Task: estimate the r2SCAN+rVV10 result for NbO2I (space group Pnma, No. 62) (at 300 kelvin).
Answer: median speed (heat carriers along the worst direction) 1.5 km/s and median lifetime (heat carriers along the worst direction) 76 ps

Q: What does DFT (r2SCAN) give for CuAl2-type Ta2Ni?
A: The resistivity at 300 K (a) is 48 μΩ cm and the resistivity at 300 K (c) is 31 μΩ cm.

Task: estimate the DFT (r2SCAN) result for LiGaSiO4 (space group Pna21, No. 33).
Answer: strongest Raman line 542 cm-1, strongest Raman line percent of area 17, strongest Raman line efficiency 22 ×10⁻⁹ per cm per sr, total Raman efficiency 120 ×10⁻⁹ per cm per sr and mean electronic permittivity 2.64

Task: estimate the DFT (r2SCAN) result for CaHf(SO4)3 (space group R3c, No. 161).
Answer: rms displacement along one axis at 0 K (Ca) 0.049 Å, rms displacement along one axis at 0 K (Hf) 0.030 Å, rms displacement along one axis at 0 K (S) 0.044 Å and rms displacement along one axis at 0 K (O) 0.072 Å